Computed values

## P substituting for Al at the Σ11 (113)[1-10] symmetric tilt grain boundary in L12 Al3Sc, solute coverage of 0.9 nm⁻²
RPBE results
remark: not checked against measurements
segregation energy from the same sort of site in bulk Al3Sc (negative if bound) (most stable site): -0.61 eV